Computed values

Calculations on TiPt$_5$Si [#123] with r2SCAN meta-GGA yield a states at Fermi level with spin-orbit coupling of 0.20 per eV per atom and a cohesive energy with spin-orbit coupling of 5.87 eV/atom.